Computed values

When ordered Rb0.4K0.6Cl [C2/m] (+2% biaxial strain in the (001) plane) is calculated with PBEsol (remark: doubtful), the harmonic average of the effective mass of holes over crystal directions is 1.383 m_0. When 3R-MoSe2 [R3m] is calculated with rev-vdW-DF2, the harmonic average of the effective mass of holes over crystal directions is 0.947 m_0. Experiment gives MoSe2 (phase not stated) a hole mass of 0.75 m_e (monolayer, spin-resolved, heavier of two spin-split valence bands). We ran r²SCAN on SrCaGaNbO6 [I-4] (remark: doubtful) and found that its harmonic average of the effective mass of holes over crystal directions is 1.919 m_0. We ran r2SCAN+rVV10 on W4Se5Te3 [P3m1] (-1% uniaxial strain along [1-100]) and found that its harmonic average of the effective mass of holes over crystal directions is 0.997 m_0.